Calculated properties

r2SCAN+D3(BJ) gives Sb_{Ge} in orthorhombic CuGeO₃ (25% Sb doping) (remark: not the ground state; doubtful) a unit cell dimension a of 8.031 angstrom and a relative variation of the volume per atom of 2.005 %.

HSE gives ordered Hg₀.₂₅Zn₀.₇₅Se₀.₀₆₂₅S₀.₉₃₇₅ (Cm, #8) a unit cell dimension a of 12.90 angstrom, a b-axis lattice constant of 15.66 angstrom and a lattice parameter c of 9.384 angstrom.

r²SCAN gives Cd_{Zn} (site 2 of 2) in MgZn₂O₃ (P2₁/m, #11) (substitution level 1/8) a unit cell dimension a of 5.253 angstrom, a b-axis lattice constant of 3.038 angstrom, a lattice parameter c of 7.450 angstrom, an average distance from the dopant site to its 6 nearest neighbors of 2.257 angstrom and a relative variation of the volume per atom of 3.180 %.

r²SCAN predicts that Sb_{Sn} (site 4 of 5) in Sn₅Ge₃Si₄ (P3m1, #156) (20% Sb doping) has a unit cell dimension a of 4.169 angstrom, a lattice parameter c of 21.47 angstrom, an average distance from the dopant site to its 4 nearest neighbors of 2.751 angstrom and a relative variation of the volume per atom of 1.535 %.

r²SCAN gives As substituting for S in Th2N2S (P-3m1) (1 in 6) a unit cell dimension a of 4.020 angstrom, a lattice parameter c of 6.990 angstrom, an average distance from the dopant site to its 12 nearest neighbors of 3.293 angstrom and a relative variation of the volume per atom of 0.675 %.

r²SCAN gives Ru_{Rh} in Mn₃Rh₂Se₈ (C2/m, #12) (substitution level 1/4) (remark: not the ground state; doubtful) a unit cell dimension a of 12.55 angstrom, a b-axis lattice constant of 7.301 angstrom, a lattice parameter c of 6.535 angstrom, an average distance from the dopant site to its 6 nearest neighbors of 2.508 angstrom and a relative variation of the volume per atom of -0.172 %.

r²SCAN gives Pb_{Sb} in Au₃Sb₂ (R3̄m, #166) (substitution level 1/14) a unit cell dimension a of 4.017 angstrom, a lattice parameter c of 24.23 angstrom, an average distance from the dopant site to its 6 nearest neighbors of 2.928 angstrom and a relative variation of the volume per atom of 0.592 %.

r²SCAN predicts that Bi_{Nb} (site 2 of 2) in Nb₂TiSiC₄ (P3m1, #156) (substitution level 1/8) has a unit cell dimension a of 3.337 angstrom, a lattice parameter c of 10.95 angstrom, an average distance from the dopant site to its 4 nearest neighbors of 2.423 angstrom and a relative variation of the volume per atom of 2.095 %.

r²SCAN gives CsMgAgS₂ (Cmme, #67) a unit cell dimension a of 6.228 angstrom, a b-axis lattice constant of 14.27 angstrom and a lattice parameter c of 6.228 angstrom.

r²SCAN predicts that La_{Ca} (next to 6 As and 6 Cu) in Ca₃Cu₂Ni₂As₄ (P3̄m1, #164) (substitution level 1/9) has a unit cell dimension a of 4.057 angstrom, a lattice parameter c of 14.77 angstrom, an average distance from the dopant site to its 12 nearest neighbors of 3.142 angstrom and a relative variation of the volume per atom of 0.766 %.

r²SCAN gives In_{Zn} (site 2 of 2) in MgCdZnSe₃ (P3m1, #156) (substitution level 1/6) a unit cell dimension a of 4.222 angstrom, a lattice parameter c of 20.58 angstrom, an average distance from the dopant site to its 4 nearest neighbors of 2.771 angstrom and a relative variation of the volume per atom of 2.237 %.

r²SCAN predicts that Ti4AuC2Sb (P-6m2) has a unit cell dimension a of 3.147 angstrom, a lattice parameter c of 13.40 angstrom, a theoretical density of 7.718 g/cc, a mean NN distance of 2.322 angstrom and a shortest interatomic distance of 2.139 angstrom.

r²SCAN predicts that Mg_{Zn} (site 2 of 2) in Sr₄Pd₅Zn₃ (P6̄m2, #187) (substitution level 1/9) has a unit cell dimension a of 4.429 angstrom, a lattice parameter c of 16.95 angstrom, an average distance from the dopant site to its 3 nearest neighbors of 2.616 angstrom and a relative variation of the volume per atom of 0.922 %.

GGA-PBEsol predicts that H substituting for N in Co3N (P6322) (1 in 6) has a unit cell dimension a of 4.448 angstrom, a lattice parameter c of 4.254 angstrom, an average distance from the dopant site to its 6 nearest neighbors of 1.794 angstrom and a relative variation of the volume per atom of -1.220 %.

r²SCAN gives Nb₂Ru₃Al (P4/mmm, #123) a unit cell dimension a of 3.110 angstrom and a lattice parameter c of 9.281 angstrom.

r²SCAN gives Mg₂LaZn₂ (I4/mmm, #139) a unit cell dimension a of 4.371 angstrom, a lattice parameter c of 12.02 angstrom, a theoretical density of 4.602 g/cc, a mean NN distance of 2.787 angstrom and a shortest interatomic distance of 2.496 angstrom.

r²SCAN predicts that Sn_{Bi} in LaPd₆Bi (P4/mmm, #123) (substitution level 1/4) has a unit cell dimension a of 4.166 angstrom, a lattice parameter c of 8.186 angstrom, an average distance from the dopant site to its 12 nearest neighbors of 2.854 angstrom and a relative variation of the volume per atom of -0.715 %.

HSE gives CsClF₂ (Pnnm, #58) a unit cell dimension a of 5.968 angstrom, a b-axis lattice constant of 7.653 angstrom, a lattice parameter c of 4.915 angstrom, a theoretical density of 3.052 g/cc, a mean NN distance of 2.154 angstrom and a shortest interatomic distance of 1.843 angstrom.

r²SCAN predicts that NiBi₂ (Pa3̄, #205) has a unit cell dimension a of 6.536 angstrom.

r²SCAN gives Mg_{Sc} in Ba₃Sc₂ZrO₉ (P3̄m1, #164) (16.7% Mg doping) a unit cell dimension a of 5.910 angstrom, a lattice parameter c of 7.257 angstrom, an average distance from the dopant site to its 6 nearest neighbors of 2.090 angstrom and a relative variation of the volume per atom of -0.482 %.

r²SCAN predicts that N substituting for C in La5Pb3C (P63/mcm) (1 in 4) has a unit cell dimension a of 9.555 angstrom, a lattice parameter c of 7.045 angstrom, an average distance from the dopant site to its 6 nearest neighbors of 2.668 angstrom and a relative variation of the volume per atom of -0.752 %.

r²SCAN gives In_{Sc} in LaSc₂O₄ (I4₁/amd, #141) (substitution level 1/8) a unit cell dimension a of 6.668 angstrom, a lattice parameter c of 9.263 angstrom, an average distance from the dopant site to its 6 nearest neighbors of 2.870 angstrom and a relative variation of the volume per atom of 2.626 %.

HSE06+D3 gives CaB₂N₃H₁₃ (P2₁/c, #14) a unit cell dimension a of 10.11 angstrom and an angle between the a and c axes of the conventional cell of 117.4 deg.

r²SCAN gives S_{P} (site 2 of 3) in In₇P₃As₃Sb (Imm2, #44) (substitution level 1/6) a unit cell dimension a of 4.330 angstrom, a b-axis lattice constant of 4.328 angstrom, a lattice parameter c of 42.60 angstrom, an average distance from the dopant site to its 4 nearest neighbors of 2.660 angstrom and a relative variation of the volume per atom of 1.223 %.

r²SCAN gives Cd substituting for Ga in VRh3Ga2 (P4/mmm) (1 in 8) a unit cell dimension a of 2.867 angstrom, a lattice parameter c of 10.02 angstrom, an average distance from the dopant site to its 12 nearest neighbors of 2.753 angstrom and a relative variation of the volume per atom of 1.784 %.

r²SCAN gives ordered YP₀.₈Sb₀.₂ (R3̄m, #166) a unit cell dimension a of 4.061 angstrom, a lattice parameter c of 50.73 angstrom, a theoretical density of 4.746 g/cc, a mean NN distance of 2.856 angstrom and a shortest interatomic distance of 2.817 angstrom.

HSE predicts that Mg substituting for Pt in PtS (P42/mmc) (6.25% Mg) has a unit cell dimension a of 3.511 angstrom, a lattice parameter c of 6.089 angstrom, an average distance from the dopant site to its 4 nearest neighbors of 2.472 angstrom and a relative variation of the volume per atom of 0.918 %.

r²SCAN predicts that SrRuNiO₆ (P312, #149) has a unit cell dimension a of 4.997 angstrom, a lattice parameter c of 5.376 angstrom, a theoretical density of 4.905 g/cc, a mean NN distance of 1.932 angstrom and a shortest interatomic distance of 1.852 angstrom.

r²SCAN gives In₃Ga₂AlAs₆ (Pm, #6) a unit cell dimension a of 7.211 angstrom, a b-axis lattice constant of 4.162 angstrom and a lattice parameter c of 10.22 angstrom.

r²SCAN gives As_{Pd} (4-fold site) in Pd₂Si (P31m, #157) (substitution level 1/18) a unit cell dimension a of 6.520 angstrom, a lattice parameter c of 3.541 angstrom, an average distance from the dopant site to its 4 nearest neighbors of 2.565 angstrom and a relative variation of the volume per atom of 2.377 %.

r²SCAN gives Re substituting for Mn in Cu4MnTe4 (I-42m) (1 in 4) a unit cell dimension a of 5.930 angstrom, a lattice parameter c of 12.00 angstrom, an average distance from the dopant site to its 10 nearest neighbors of 2.785 angstrom and a relative variation of the volume per atom of 0.200 %.

r²SCAN gives W_{Sc} in Mg₂Sc₂Ag₃ (R3̄m, #166) (substitution level 1/8) a unit cell dimension a of 4.794 angstrom, a lattice parameter c of 21.34 angstrom, an average distance from the dopant site to its 10 nearest neighbors of 2.922 angstrom and a relative variation of the volume per atom of -1.418 %.